DFT results

Calculations on VHTe₂ (R3m, #160) with r2SCAN+rVV10 yield a first-neighbor distance r(V–H) of 1.99 Å, a first-neighbor distance r(H–Te) of 2.71 Å and a first-neighbor distance r(V–Te) of 2.72 Å.
Calculations on Pt₅ScSi (P4/mmm, #123) with DFT (r2SCAN) yield a first-neighbor distance r(Pt–Si) of 2.46 Å and a first-neighbor distance r(Sc–Pt) of 2.79 Å.
Calculations on V₃CrO₁₀ (P4̄m2, #115) with r2SCAN+U+rVV10 yield a first-neighbor distance r(V–O) of 1.59 Å and a first-neighbor distance r(Cr–O) of 1.67 Å.
Calculations on Ir₆FeW (P4/mmm, #123) with DFT (r2SCAN) yield a minimum Ir–Ir interatomic distance of 2.71 Å, a first-neighbor distance r(W–Ir) of 2.71 Å and a first-neighbor distance r(Fe–Ir) of 2.72 Å.
Calculations on La2AgZn4Ge3 (P-4m2) with DFT (r2SCAN) yield a first-neighbor distance r(Zn–Ge) of 2.47 Å, a first-neighbor distance r(Ag–Zn) of 2.57 Å and a first-neighbor distance r(La–Ge) of 3.28 Å.
With DFT (r2SCAN), we obtain for Al₅Ga (P3̄m1, #164) a minimum Al–Al interatomic distance of 2.80 Å and a first-neighbor distance r(Ga–Al) of 2.82 Å.
Calculations on CaAg2F5 (Pbcn) with DFT (r2SCAN) yield a first-neighbor distance r(Ag–F) of 2.20 Å and a first-neighbor distance r(Ca–F) of 2.23 Å.
With r2SCAN+U+rVV10, we obtain for Fe₂Na₂Cl₇ (P2₁, #4) a first-neighbor distance r(Fe–Cl) of 2.17 Å and a first-neighbor distance r(Na–Cl) of 2.68 Å.